| crystal | case | method | residual N vacancy count | residual O vacancy count | residual Si vacancy count | final N_int + N_off-site + N_antisite | number of replacement atoms (excluding antisites) | final PKA displacement [Å] |
|---|---|---|---|---|---|---|---|---|
| Si2N2O | PKA on the O sublattice, sinoite-type, a > b > c, coordinated by 2 Si, 200-atom cell, T = 0 K, initial velocity along [-0.18 0.26 1], 61° from a bond vector toward a neighbor, aimed to miss the N atom 2.5 Å ahead by 1.3 Å, one run at a recoil energy of 18.8 eV | r2SCAN molecular dynamics | 0.00 | 1 | 0.00 | 2 | 0.00 | 2.3 |